| formula | space group | method | result |
|---|---|---|---|
| Sc3Ni2Al7 | R-3m | r2SCAN | imaginary dielectric function ε2 (interband only) at 3 eV 16; imaginary dielectric function ε2 (interband only) at 5 eV 9.6 |
| Mg30CoFeO32 | P4/mmm, tetragonal | HSE06 | highest Fe on-site moment magnitude within atom-centered spheres 3.47 μ_B; highest Co on-site moment magnitude within atom-centered spheres 2.62 μ_B |
| Zr2AgAl | I4/mmm, tetragonal | r2SCAN | Vzz(Zr) 1.64 ×10²¹ V/m²; η of the EFG at Zr 0.00; magnitude of e²qQ/h at the Zr site 6.97 MHz; highest nuclear quadrupole resonance frequency of zirconium 2.09 MHz; Vzz(Ag) 1.97 ×10²¹ V/m²; η of the EFG at Ag 0.00 |
| Li2MgH4 | Pbam, orthorhombic | r2SCAN | n(H 1s) per atom summed over filled states 1.6; occupied H 1s band center relative to the valence band maximum -1.89 eV |
| C16H23N3O5 | P1, triclinic | r²SCAN+rVV10 shifted to the HSE06 gap | long-wavelength refractive index 1.73; high-frequency dielectric constant ε∞ 2.99; index of refraction at 589 nm 1.79; static electronic birefringence 0.355; birefringence Δn at 589 nm 0.459; Abbe coefficient 14 |
| CsTl2Sc3F12 | R-3m, rhombohedral | r2SCAN | nearest-neighbour Sc–F distance 1.98 Å; nearest-neighbour Tl–F distance 2.51 Å; nearest-neighbour Cs–F distance 2.99 Å |
| ZrS4Cl6 | P-1, triclinic | r²SCAN+rVV10 | V/N 25.6 Å³/atom |
| C14H13ClHgN4O3 | Cc, monoclinic | r²SCAN+rVV10 | V/N 10.3 Å³/atom |